crystal; space group; system; measured; method; computed E_g^dir [eV]
AlInN2; R-3m; +1.5% uniaxial strain along [0001]; Al0.5In0.5N (alloy, wurtzite, P63mc): optical gap 2.56 eV (film, sputtered on sapphire, degenerate n-type 10^20-10^21 cm-3, Burstein-Moss shifted); HSE06@PBE; 3.533
La2GeBr2; R-3m; on the lattice of La2GeI2; -; rev-vdW-DF2; 0.551
ScGe2SbTe5; P3m1; -0.5% biaxial strain in the (10-10) plane; -; DFT-LDA; 0.366
wurtzite ZnO; P63mc; +3.6% shear strain between [0001] and [11-20]; unstrained ZnO (P63mc): band gap 3.2 eV (300 K); HSE06@PBE; 2.425
tetragonal ordered Ba0.5Ca0.5WO4; I-4, No. 82; biaxially strained by -1.5% in the (001) plane; -; HSE06@PBE; 6.138
tetragonal LaLuAl2O6; I-42m, No. 121; -; -; HSE06@PBE; 5.621
rhombohedral TiSiC2; R3m, No. 160; +2% (0001) biaxial strain, out-of-plane dimension fixed; -; r²SCAN; 1.688
tetragonal lithium gallium oxide (LiGaO2); P4/mmm, No. 123; +0.8% uniaxial deformation along [001]; unstrained LiGaO2 (Pna21): band gap 5.2 eV; GW (G0W0@PBEsol); 3.431